Calculated properties

[r²SCAN] KAuF4 in I4/mcm: phonon cutoff frequency = 631 cm⁻¹, highest LO phonon frequency at Γ = 631 cm⁻¹, mean phonon frequency = 244 cm⁻¹, first-moment Debye temperature = 469 K, largest phonon band gap = 273 cm⁻¹, ZPE = 45.5 meV atom⁻¹
[r2SCAN+SOC] BaLaAuTe2Se in Cmcm, #63, electrons as charge carriers (remark: The undoped crystal's own electrons and holes change the coefficient by 10 μV/K or more up to 10¹⁸ per cm³ at 900 K, and the second set's often at heavier doping and lower temperature too. Those values hang on the gap, and on giving electrons and holes the same relaxation time. r2SCAN usually makes a gap too narrow. HSE06 gives these bands a gap of 1.31 eV): thermopower S with 1e+18 carriers/cm³ at 300 K = -471 μV K⁻¹, thermopower S with 1e+19 carriers/cm³ at 300 K = -277 μV K⁻¹, thermopower S with 1e+20 carriers/cm³ at 300 K = -112 μV K⁻¹, thermopower S with 1e+21 carriers/cm³ at 300 K = -31 μV K⁻¹